r²SCAN shifted to the HSE06 gap gives AgAlO₆Si₂ (C2/c) a static index of refraction (electronic only) of 1.62, a high-frequency relative permittivity of 2.63, a n at 589 nm of 1.64, a Δn(λ → ∞) of 0.020, a birefringence at 589 nm of 0.020 and an Abbe number (νd) of 61.

r²SCAN shifted to the HSE06 gap gives C₂Cl₂O₄Pb₂ (C2/m) a static index of refraction (electronic only) of 2.03, a high-frequency relative permittivity of 4.12, a n at 589 nm of 2.09, a Δn(λ → ∞) of 0.154, a birefringence at 589 nm of 0.162 and an Abbe number (νd) of 25.

r²SCAN+rVV10 shifted to the HSE06 gap predicts that Mg₂PaSe₆Tl₃ (C2/m) has a static index of refraction (electronic only) of 2.80, a high-frequency relative permittivity of 7.82, a n at 589 nm of 3.11, a Δn(λ → ∞) of 0.190, a birefringence at 589 nm of 0.252 and a direct absorption onset at α = 1 μm⁻¹ of 2.60 eV.

r²SCAN shifted to the HSE06 gap predicts that ordered Hf₀.₈₇₅Ti₀.₁₂₅O₂ (P1̄) has a static index of refraction (electronic only) of 2.10, a high-frequency relative permittivity of 4.42, a n at 589 nm of 2.14, a Δn(λ → ∞) of 0.071, a birefringence at 589 nm of 0.078 and an Abbe number (νd) of 40.

r²SCAN shifted to the HSE06 gap predicts that Li₂Na₂NpO₄ (C2/m) has a static index of refraction (electronic only) of 1.76, a high-frequency relative permittivity of 3.11, a n at 589 nm of 1.80, a Δn(λ → ∞) of 0.101, a birefringence at 589 nm of 0.111 and an Abbe number (νd) of 28.

r²SCAN+rVV10 shifted to the HSE06 gap predicts that K₄S₁₁Ta₂ (P1̄) has a static index of refraction (electronic only) of 2.22, a high-frequency relative permittivity of 4.95, a n at 589 nm of 2.38, a Δn(λ → ∞) of 0.090, a birefringence at 589 nm of 0.107 and a direct absorption onset at α = 1 μm⁻¹ of 2.70 eV.

r²SCAN shifted to the HSE06 gap + spin-orbit coupling gives Bi₂O₃ (Fdd2) a static index of refraction (electronic only) of 2.50, a high-frequency relative permittivity of 6.27, a n at 589 nm of 2.72, a Δn(λ → ∞) of 0.185, a birefringence at 589 nm of 0.283 and an Abbe number (νd) of 7.7. Experimentally, Bi2O3 (monoclinic, P21/c) has a refractive index of 2.45 (at 589 nm, only one index listed).

r²SCAN shifted to the HSE06 gap gives B₂ClO₄Yb (P1̄) a static index of refraction (electronic only) of 1.78, a high-frequency relative permittivity of 3.16, a n at 589 nm of 1.84, a Δn(λ → ∞) of 0.163, a birefringence at 589 nm of 0.235 and an Abbe number (νd) of 10.

r²SCAN shifted to the HSE06 gap gives stillwellite-type BBaO₅P a static index of refraction (electronic only) of 1.65, a high-frequency relative permittivity of 2.72, a n at 589 nm of 1.66, a Δn(λ → ∞) of 0.017, a birefringence at 589 nm of 0.018 and an Abbe number (νd) of 83.

r²SCAN+U shifted to the HSE06 gap predicts that CeNi(PO4)2 (P-3m1) has a static index of refraction (electronic only) of 2.01, a high-frequency relative permittivity of 4.04, a n at 589 nm of 2.27, a Δn(λ → ∞) of 0.012, a birefringence at 589 nm of 0.076 and a direct absorption onset at α = 1 μm⁻¹ of 2.36 eV.

r²SCAN shifted to the HSE06 gap + spin-orbit coupling predicts that H₁₄Mg₃Yb₄ (P6̄2m) has a static index of refraction (electronic only) of 2.61, a high-frequency relative permittivity of 6.82, a n at 589 nm of 3.89, a Δn(λ → ∞) of 0.054, a birefringence at 589 nm of 0.179 and a direct absorption onset at α = 1 μm⁻¹ of 2.05 eV.

r²SCAN+rVV10 shifted to the HSE06 gap gives C12H19Ga (P-1) a static index of refraction (electronic only) of 1.72, a high-frequency relative permittivity of 2.94, a n at 589 nm of 1.75, a Δn(λ → ∞) of 0.178, a birefringence at 589 nm of 0.203 and an Abbe number (νd) of 28.